DFT results

crystal & system & functional & remark & core-level As 3d5/2 binding-energy shift (relative to the substrate's own line) [eV] \\
\hline
pristine GaAs (110) facet & surface As atom (bonded to 3 Ga, and to Ta of the adsorbate; 0.2 Å below the adsorbate-free surface's top heavy atom) beside intact adsorbed TaCl5, coverage 0.74 per nm² & HSE06 ΔSCF on r²SCAN+rVV10 geometries & its lab check passed, but had no case like this & 0.21 \\